DFT results

Hf5Sn4 in #193; r2SCAN meta-GGA; width of the hyperbolic energy window: 0.00 eV; chroma C*: 5; lightness L*: 76; a*: 1; CIE b*: 4; smallest principal plasma frequency ħω_p: 2.54 eV
GaMoO2 in P2/c; r2SCAN meta-GGA; width of the hyperbolic energy window: 1.55 eV; chroma C*: 2; lightness L*: 79; a*: -1; CIE b*: 1; smallest principal plasma frequency ħω_p: 1.27 eV
Y5Zn2Sb in #140; r2SCAN meta-GGA; width of the hyperbolic energy window: 0.00 eV; chroma C*: 11; lightness L*: 73.6; a*: 2; CIE b*: 11; smallest principal plasma frequency ħω_p: 1.74 eV
BaPd2In3 in #63; r2SCAN meta-GGA; width of the hyperbolic energy window: 0.00 eV; chroma C*: 4; lightness L*: 78; a*: 0.00; CIE b*: 4; smallest principal plasma frequency ħω_p: 3.43 eV
La4SiO2 in #166; r2SCAN+rVV10; width of the hyperbolic energy window: 0.00 eV; chroma C*: 18; lightness L*: 76.3; a*: -2; CIE b*: 18; smallest principal plasma frequency ħω_p: 1.86 eV
Hf2NbGe2 in #127; r2SCAN meta-GGA; width of the hyperbolic energy window: 0.00 eV; chroma C*: 2; lightness L*: 73; a*: 1; CIE b*: 2; smallest principal plasma frequency ħω_p: 3.35 eV
Fe5CoGa2 in #115; r2SCAN meta-GGA; width of the hyperbolic energy window: 0.00 eV; chroma C*: 3; lightness L*: 80; a*: 0.00; CIE b*: 3; smallest principal plasma frequency ħω_p: 6.06 eV
Ti3AlC4 in Pm-3m; r2SCAN meta-GGA; width of the hyperbolic energy window: 0.00 eV; chroma C*: 3; lightness L*: 74; a*: 3; CIE b*: 0.0; smallest principal plasma frequency ħω_p: 4.69 eV